Computed values

| Formula | Space group | System | Functional | Result |
|---|---|---|---|---|
| ordered W₀.₂₅Mo₀.₇₅Ru₃ | P6̄m2, No. 187 | neutral Mo_Ru (next to 3 Mo, 8 Ru and 1 W), 48-atom simulation cell | PBEsol | DOS within ~0.4 eV of EF 0.967 states/eV per atom |
| intermetallic TaIr | P4/mmm, No. 123 | (110) surface plane, 10.1 Å thick | LDA | DOS within ~0.2 eV of EF 0.963 states/eV per atom |
| barium hafnium tin oxide Ba₃HfSn₂O₉ | P3̄m1, No. 164 | Na_Ba (site 2 of 2), sublattice concentration 1/9 | PBEsol | highest spin moment of any atom 0.045 μ_B |
| intermetallic Co₂Rh₃NiAl₆ | Immm, No. 71 | - | HISS | DOS within ~0.4 eV of EF 0.283 states/eV per atom |
| HfTa3WC5 | I4mm | - | PBEsol | volume per atom 11 Å3/atom |
| lisiguangite (CuPtBiS₃) | - | (001) surface plane, 12.5 Å thick | HSE06 | ionisation energy 5.6 eV |
| GaAl₃N₃As | P3m1, No. 156 | (112̄0) surface plane, 8.2 Å thick | v2-sregTM | electron affinity (EA) 3.9 eV |
| CaScTiPt2 | I-4m2 | (100) surface, 6.6 Å film | HISS | computed bandgap energy 0.0 eV |